Computed values

Q: What does DD-r²SCAN give for a N dopant on an O site next to a N dopant on an O site in tetragonal GeO₂ (in its lowest form at each charge) (remark: the supercell may bias an open shell's anisotropy; not checked against measurements)?
A: The lowest principal value of the elastic dipole (positive if it expands the crystal) (charge 0) is 5.3 eV, the middle principal value of the elastic dipole (positive if it expands the crystal) (charge 0) is 8.7 eV and the highest principal value of the elastic dipole (positive if it expands the crystal) (charge 0) is 9.3 eV.